Computed values

* In$_2$SnS in I$\bar{4}$2d, No. 122: PET-OMAD-S (machine-learned potential) mean atomic volume 30.5 Å3/atom
* CaAgBiO$_4$ in I$\bar{4}$, No. 82: MACE-MPA-0 (machine-learned potential) mean atomic volume 21.7 Å3/atom
* Fr$_3$Cs$_3$H$_2$F$_4$ in C2/m, No. 12: HSE06 (remark: doubtful: it includes the strain energy of another functional's geometry) alloy formation enthalpy from the P$\bar{3}$m1 parent compounds Fr$_3$HF$_2$ and Cs$_3$HF$_2$ 1.397 meV atom⁻¹
* In$_2$AlGaSbAs$_3$ in Cm, No. 8: r2SCAN mean interatomic distance between aluminum and its 4 nearest neighbouring atoms 2.543 Å, mean interatomic distance between gallium and its 4 nearest neighbouring atoms 2.507 Å